Computed values

AgYO2 [R-3m, No. 166] was studied in mBJ, where its calculated band gap equals 2.75 eV.